First-principles data

According to PBE0-D3(BJ)//ωB97X-D3(BJ), the electron-attachment-induced fragmentation of vapor-phase ZrCl3(NH2) into ZrCl2(NH2)⁻ and neutral Cl (remark: not checked against measurements) has a 0 K thermochemical threshold energy of 4.18 eV.